## In2AlTe4 [I-42m]
HSE06 hybrid DFT results
remark: doubtful: it includes the strain energy of another functional's geometry
formation energy: -0.39 eV per atom

## LuZrCoNiAl [Pmm2]
MACE-MPA-0 (machine-learned potential) results
formation energy: -0.50 eV per atom

## tungsten aluminum oxide WAlO4 [P21/c]
TM results
remark: doubtful: it includes the strain energy of another functional's geometry
formation energy: -2.38 eV per atom

## Zr6N6TeS2 [P-31m]
DFT (PBEsol) results
formation energy: -1.69 eV per atom

## Mo-Ni compound MoNi5 [Cmmm]
SCAN+rVV10 results
remark: doubtful: it includes the strain energy of another functional's geometry
formation energy: 0.02 eV per atom

## Ag2In2Se3S [Pc]
MS1 results
remark: doubtful: it includes the strain energy of another functional's geometry
formation energy: -0.40 eV per atom

## barium iridium platinum oxide BaIrPtO6 [P312]
DFT (PBEsol) results
remark: doubtful
formation energy: -1.23 eV per atom

## cesium rubidium manganese oxide Cs2RbMnO4 [Imm2]
r²SCAN+rVV10 results
remark: doubtful: it includes the strain energy of another functional's geometry
formation energy: -1.90 eV per atom